DFT results

Task: estimate the r²SCAN result for BiLaSe$_3$Sr$_3$ in I-43m.
Answer: G-modulus 29 GPa and Young's modulus 72 GPa

Task: estimate the RPBE result for the (101) surface of NiPt$_3$Zn$_4$ in I4/mmm.
Answer: RPBE E$_{ads}$(H$_2$, molecular) -0.15 eV